First-principles data

crystal, symmetry, theory, difference between the in-plane principal refractive indices
ZrS3, P21/m, derived from perturbation theory for the dielectric response (r²SCAN), 0.197
triclinic ScPS4, "P-1, #2", derived from perturbation theory for the dielectric response (r²SCAN), 0.175
monoclinic PbPd(CN)4, "P2/c, #13", derived from perturbation theory for the dielectric response (r²SCAN), 0.253
monoclinic ZnGaTeCl3, "C2/m, #12", derived from perturbation theory for the dielectric response (r²SCAN), 0.195
monoclinic Hg3(SCN)2, "C2/m, #12", derived from perturbation theory for the dielectric response (r²SCAN), 1.190
HgInTeCl3, P21/m, derived from perturbation theory for the dielectric response (r²SCAN), 0.088
orthorhombic AlOI, "Pmmn, #59", derived from perturbation theory for the dielectric response (r²SCAN), 0.299
orthorhombic InOCl, "Pmmn, #59", derived from perturbation theory for the dielectric response (r²SCAN), 0.120
triclinic thallium iodide (TlI2), "P-1, #2", derived from perturbation theory for the dielectric response (r²SCAN), 1.765
monoclinic ScOI, "C2/m, #12", derived from perturbation theory for the dielectric response (r²SCAN), 0.090
monoclinic gallium sulfide (GaS), "C2/m, #12", derived from perturbation theory for the dielectric response (r²SCAN), 0.107
monoclinic HfZrSe4S2, "Pm, #6", derived from perturbation theory for the dielectric response (r²SCAN), 0.498
trigonal TiP2O6F2, "P-3m1, #164", derived from perturbation theory for the dielectric response (r²SCAN), 0.000
Mg(ClO2)2, Ccce, derived from perturbation theory for the dielectric response (r²SCAN), 0.044
triclinic Ca(ClO2)2, "P-1, #2", derived from perturbation theory for the dielectric response (r²SCAN), 0.243
orthorhombic LuSBr, "Pmmn, #59", derived from perturbation theory for the dielectric response (r²SCAN), 0.033
monoclinic cadmium chloride (CdCl), "C2/m, #12", derived from perturbation theory for the dielectric response (r²SCAN), 0.273
monoclinic SbAsO4, "P21/m, #11", derived from perturbation theory for the dielectric response (r²SCAN), 0.176
monoclinic SiAsBr, "P21/m, #11", derived from perturbation theory for the dielectric response (r²SCAN), 0.072
monoclinic YBr4O(ClO2), "Pc, #7", derived from perturbation theory for the dielectric response (r²SCAN), 0.628
triclinic BiPSe2S2, "P-1, #2", derived from perturbation theory for the dielectric response (r²SCAN), 0.321
monoclinic LiBr3·2H2O, "P2/m, #10", derived from perturbation theory for the dielectric response (r²SCAN), 0.493
triclinic MoO2(OH), "P1, #1", derived from perturbation theory for the dielectric response (r²SCAN), 0.312